{"formula": "the reaction H2* → 2 H* on Ru(10-15) precovered with 2.4 (Cp) per nm²", "case": "1.69 nm² cell", "xc": "rev-vdW-DF2", "remark": "not checked against measurements; the search may have missed a lower arrangement of the layer", "reaction energy E_rxn, non-interacting separate adsorbates [eV]": -0.65}
{"formula": "clean Mo(110)", "case": "reaction Ru(tmm)(CO)3 → C7H5O3Ru* + H* (by C-H scission; Ru(tmm)(CO)3 = tricarbonyl(trimethylenemethane)ruthenium) at a full inhibitor layer of trimethoxy(propyl)silane (bound by Si(nPr)(OMe)3 → SiC5H13O2* + CH2O* + ½ H2; 2.0 per nm²), 1.54 nm² cell", "xc": "rev-vdW-DF2//r2SCAN+rVV10", "remark": "not checked against measurements", "reaction energy to the adsorbed products, relative to the separated reactants [eV]": -0.22}